Calculated properties

| crystal | symmetry | functional | energy of mixing from RbBa2TlI6 and RbSr2TlI6 in the R3 structure [meV/atom] |
|---|---|---|---|
| TlSrBaRbI6 | R3, #146 | optB88-vdW | 1.377 |